Calculated properties

PBEsol run on cubic indium nitride finished: mean phonon thermal conductivity κph at a temperature of 300 K = 114.9 W m-1 K-1, average lattice thermal conductivity of the isotopically pure crystal at 300 K = 116.3 W m-1 K-1 [measured: InN (P63mc): thermal conductivity 1.2 W/(cm K)]
r2SCAN+SOC run on PbTi5 in Cmmm finished: formation energy from the elements = -0.09 eV/atom